First-principles data

With PBEsol at r2SCAN's lattice, we obtain for magnesium on the silicon site paired with vanadium on the silicon site in 4H-SiC (P6$_{3}$mc) (4H, q = 0, Cs symmetry) a mean bond length d_Mg–C from the defect Mg to its 4 nearest C atoms (96-atom host supercell, 1×1×1 k-mesh) of 2.100 angstrom.